First-principles data

r²SCAN+D3(BJ)-ATM predicts that Sn substituting for In (next to 1 N) in In4NPAs2 (space group Pmm2) (1 in 16) has a substitution energy of 0.64 eV.
MACE-MPA-0 (machine-learned potential) gives C_{O} (site 1 of 4) in monoclinic Ga4CaO7 (space group C2/c) (1 in 14) a substitution energy of 7.18 eV.
r2SCAN predicts that Al substituting for In in Yb2InGe2 (space group P4/mbm) (1 in 6) (remark: doubtful: two programs disagree under PBEsol) has a substitution energy of 0.12 eV.
optB88-vdW predicts that Ba substituting for Ca in CaNi3Al2 (space group P6/mmm) (1 in 6) (remark: doubtful: it includes the strain energy of another functional's geometry) has a substitution energy of 1.34 eV.